Simulation summary

At the WC level, the (100) surface plane of SnSi2 (I4_1/amd, No. 141) (slab thickness 6.1 Å, H-passivated) shows an IP of 4.49 eV.
According to HSE06, the (100) surface plane of AgKTe (P4/nmm, No. 129) (14.2 Å thick layer) has an electron affinity (EA) of 2.38 eV.
According to PBE, Al_Si in PdHfSi (Pnma, No. 62) (1 of 8 replaced) has a lattice parameter a of 6.617 Å, a b-axis lattice constant of 3.893 Å, a lattice constant c of 7.635 Å, an average distance from the dopant site to its 9 nearest neighbors of 2.699 Å and a volume change per atom of 0.825 %.
At the optB88-vdW level, neutral V_Hf in PtHfSe2Te2 (P3m1, No. 156) (24-atom supercell) shows a density of states N(E) averaged over approximately EF ± 0.4 eV of 0.336 states/eV per atom.
According to HSE06@PBE, the (110) surface of BeZnO2 (I-42d) (7.6 Å film) has an electron affinity (EA) of 3.30 eV.
At the r2SCAN+D3(BJ)-ATM level, the (001) surface plane of TiHfO4 (P2/c, No. 13) (7.6 Å thick layer) (remark: doubtful: it includes the strain energy of another functional's geometry) shows a specific surface energy of 1.75 J m-2.
At the r2SCAN+D4 level, N substituting for O in Gd2O3 (Ia-3) (1 in 24) shows a total magnetization of the cell of 113 Bohr magnetons and a maximum atom-resolved spin moment of 6.862 Bohr magnetons.
According to LDA, an ultrathin sheet of MoWS4 (Cm, No. 8) (2-layer slab) (remark: doubtful) has an electron affinity (EA) of 4.44 eV.